Calculated properties

We ran rev-vdW-DF2 on the surface reaction IrH(PF3)3_ads → IrH(PF3)2_ads + PF3_ads over Ir(111) (remark: the saddle is mainly another motion than the bond's breaking) and found that its Ir-P separation at the saddle point for the dissociating bond is 2.43 angstrom, its TS imaginary mode frequency with a frozen slab (absolute value) is 48 cm⁻¹, its q_Bader(ads) at the TS is 0.01 e and its zero-point vibrational energy correction to the forward reaction barrier is -0.01 eV.